Computed values

orthorhombic Eu₃RhZn₁₀ (Pmmm) by PBE+U → net moment 1.57 μB/atom